DFT results

compound  system  theory  remark  enthalpy at 298 K with respect to the infinitely separated reactants [kJ mol⁻¹]
reactant-side complex (gas-phase ligand exchange, HfH3F + BH3 → HfH4 + BH2F)  S = 0  ωB97M-V//ωB97X-D3(BJ)  not checked against measurements  -227.5
the product complex of the gas-phase ligand exchange MoCl4 + GeH4 → MoHCl3 + GeH3Cl  triplet  PBE0-D3(BJ)//ωB97X-D3(BJ)  not checked against measurements  22.2